First-principles data

- H interstitial in 10:1:1 (In:Ga:Zn) amorphous In-Ga-Zn oxide, 177-atom sample no. 5: HISS (remark: a learned potential made the glass; the activation energy is too high, to judge by measurements) Em (long-range, from the deepest site), q = +1 1.81 eV
- an O vacancy in amorphous In-Zn oxide (In:Zn = 5:1), 174-atom sample no. 1: HISS (remark: a learned potential made the glass; not checked against measurements) Em (long-range, from the deepest site), q = +2 1.05 eV
- H interstitial in 2:1:3 (In:Ga:Zn) amorphous In-Ga-Zn oxide, 162-atom sample no. 3: HISS (remark: a learned potential made the glass; the activation energy is too high, to judge by measurements) Em (long-range, from the deepest site), q = +1 1.53 eV
- interstitial H in amorphous In-Ga oxide (In:Ga = 3:1), 180-atom sample no. 5: DFT (r2SCAN) (remark: a learned potential made the glass; the activation energy is too high, to judge by measurements) Em (long-range, from the deepest site), q = +1 1.67 eV